DFT results

Compound, System, Theory, Magnetisation integrated within the CuCl group's atomic spheres at t = 186.65 fs [μB]
initially clean Cu(100) with 1.0 Cl atoms added per nm², "recoil ejection of CuCl from the surface, single trajectory, E_recoil = 5.193 eV, whole-group kick of CuCl (shared ligands counted) outward along the surface normal, 8 Cu-Cu + 3 Cl-Cu anchoring bonds, Cu depth 1.67 Å below the highest atom, 1.01 nm² cell at 0 K", r2SCAN molecular dynamics, 0.00